Calculated properties

lithium calcium germanide LiCa2Ge3 (Pnnm, no. 58), r2SCAN-optimized geometry with lattice parameters c < a < b
functional: r2SCAN+SOC + Boltzmann transport with a constant relaxation time
remark: the same calculation in r2SCAN missed its lab check on Hall coefficients for a constant mean free path; so anisotropic that a polycrystal's value can lie far from the mean; numerically unsure, as it hardly conducts in one direction
ordinary weak-field Hall coefficient at 295 K (negative if electron-like) (field along a): 4.20 ×10⁻¹⁰ m³/C
ordinary weak-field Hall coefficient at 295 K (negative if electron-like) (field along b): 12.9 ×10⁻¹⁰ m³/C
ordinary weak-field Hall coefficient at 295 K (negative if electron-like) (field along c): 11.7 ×10⁻¹⁰ m³/C
ordinary weak-field Hall coefficient at 295 K (negative if electron-like) (averaged over directions): 9.60 ×10⁻¹⁰ m³/C

bare TiN(100) versus amorphous HfO2 with 6.7 OH per nm², initial uptake of MoO2Cl2 after the inhibitor acetylacetone (enol) (100 Pa; a full layer wherever it stays), precursor at 10 Pa
functional: transition-state theory on r2SCAN+rVV10 (no better than guessing on published processes)
remark: this method missed its lab check on sticking probabilities; first steps on ideal surfaces, not a film's selectivity; one patch of a glass that a learned potential made; the limits are for a further step that takes 1 s or no time; this approach missed its lab check on selectivity; uptake on HfO2 is rough
lower limit of log10 of the uptake rate on TiN(100) over that on HfO2 (400 °C): -4.5
upper limit of log10 of the uptake rate on TiN(100) over that on HfO2 (400 °C): -1.3

pseudomorphic aluminum on palladium (111), 1 ML film
functional: r2SCAN+rVV10
remark: the program warned about an electronic state; the slab's magnetism may be an artefact
work function: 4.57 eV
shortest distance from the first layer to substrate Pd: 2.56 Å
Bader charge per atom of the first layer: 0.88 e
magnitude of the top layer's Hirshfeld spin moment per atom: 0.01 μB

SiH3N(CH3)2* → SiH2N(CH3)2* + H* on Ni/Si-terminated NiSi(111) with 1.7 preadsorbed CH2CHCH2 per nm², 1.16 nm² of surface per periodic cell
functional: RPBE//rev-vdW-DF2
energy of the transition state relative to the gas-phase reactant: 0.41 eV

electron-impact polar dissociation of YBr gas to Br⁻ + Y⁺
functional: PBE0-D3(BJ)//ωB97X-D3(BJ)
remark: not checked against measurements; a ground state's spin is unsure
thermochemical threshold energy at 0 K: 7.44 eV

clean RuAl(110), F atom (bonded to Al and Ru of the surface; one of 2 alike) of reacted NF3 (split into N (on Al and Ru) and 3 × F (on Al and Ru)), areal coverage of 1.00 per square nanometer
functional: PBEsol ΔSCF on r2SCAN+rVV10 geometries
remark: its lab check passed, but had no case like this; other products may be lower
core-level F 1s binding energy (from the Fermi level, calibrated to one measured line): 684.11 eV

aqueous-phase Si–N bond breaking by H2SO4 in silicon nitride modeled by the Si(NH2)3-NHSiH3 cluster, 1 M pre-complexed etchant, +3 explicit H2O, associative route
functional: B3LYP-D4/C-PCM
remark: this method missed its lab check; probably overstates the barrier, as another protonated group would leave first; ωB97M-V's Si-N barriers are far below those from measured etch rates
Gibbs energy rise at 25 °C (between the two points that set ωB97M-V's barrier): 45.4 kJ/mol

an O vacancy with added H and F near the interface of amorphous HfO2 on amorphous InGaZn4O7, 0.6 Å into the amorphous InGaZn4O7 from interface 1
functional: HSE06
remark: one site in one model; shallow levels aren't counted
stable charge across the gap of amorphous InGaZn4O7: 2 e

Mg-doped Rh(100) (one substitutional Mg in the topmost layer)
functional: RPBE on rescaled rev-vdW-DF2 geometries
remark: the same calculation in rev-vdW-DF2 missed its lab check on pure metals
substitution energy (Mg taken from solid Mg, Rh returned to solid Rh): -1.39 eV
segregation energy (from the like site 3.7 Å deep, negative if this site is favored): -0.73 eV

the aqueous equilibrium [PtCl(OH)3(H2O)2] + Cl⁻ + H⁺ ⇌ [PtCl2(OH)2(H2O)2] + H2O
functional: LC-ωPBE-D3(BJ)/SMD//B3LYP-D4 with no outer waters and a literature proton hydration energy
remark: not checked against measurements, and ωB97M-V/SMD's mean absolute error on binding constants is 8.1 log units
log10 of the equilibrium constant at 25 °C: 14.1

interstitial hydrogen in amorphous indium gallium oxide (In:Ga = 3:1), -1 charge state, H–In bond lengths 1.73 Å and 2.01 Å, shortest H···O distance 2.28 Å
functional: r²SCAN
remark: a learned potential made the glass; this method's wavenumbers just missed their lab check
highest harmonic wavenumber of H: 1849 cm-1
Bader charge of H: -0.38 e

reaction Mo((CH3)3CN)2(N(CH3)2)2(NH)* → Mo((CH3)3CN)2(N(CH3)2)(NH)* + N(CH3)2* on Mo/N-terminated β-Mo2N(001)
functional: r2SCAN+rVV10//rev-vdW-DF2
remark: the same calculation in rev-vdW-DF2 missed its lab check
activation barrier from the adsorbed reactant: 0.42 eV

N_O defect in a-In-Zn-O (In/Zn = 1/2), averaged over sites, Fermi level at E_C, chemical potentials from ½N2 and ½O2
functional: DD-PBE0
remark: a learned potential made the glass; not checked against measurements, and a related check on crystals missed; a single hole may be bound too weakly
formation energy (charge 0): 4.68 eV

bilayer of α-In2Se3-type Ga2S3 (fourfold side up) on α-In2Se3-type Ga2S3 (fourfold side down) sliding from AbBcA BaCcB to AbBcA CbAaC stacking, stacking listed bottom to top, anions in uppercase
functional: rev-vdW-DF2
remark: not checked against measurements; sensitive to the choice of valence shells; a change to the β form may be easier than sliding
sliding barrier: 15.69 meV per unit cell
sliding barrier per area: 1.385 meV/Å²

Tl interstitial in hydrogenated amorphous silicon nitride (a-SiN:H, 20 at.% H), charge state +1, averaged over cells
functional: DD-PBE0 on r2SCAN geometries
remark: not checked against measurements; the glass is a bond-switching model; the guest binds to a flaw of the glass in some cells
barrier to migrate 10 Å from its lowest site: 2.63 eV

magnesium nickel germanide MgNi6Ge6 (P6/mmm, no. 191), crystal structure from r2SCAN
functional: r2SCAN+SOC + Boltzmann transport with a constant mean free path
remark: not checked against measurements
transverse orbital magnetoresistance Δρ/ρ (averaged over three axes, with field times mean free path at 100 T nm): 2.7 %
transverse orbital magnetoresistance Δρ/ρ (averaged over three axes, with field times mean free path at 1000 T nm): 71 %
longitudinal orbital magnetoresistance Δρ/ρ (averaged over three axes, with field times mean free path at 100 T nm): 1.5 %
longitudinal orbital magnetoresistance Δρ/ρ (averaged over three axes, with field times mean free path at 1000 T nm): 26 %